Simulation summary

* Cs₂Cr₃S₄ (Fmm2): PBE formation energy from the elements -0.8 eV/atom
* LiYMgNiAl₂ (Cmcm): PBE formation energy from the elements -0.4 eV/atom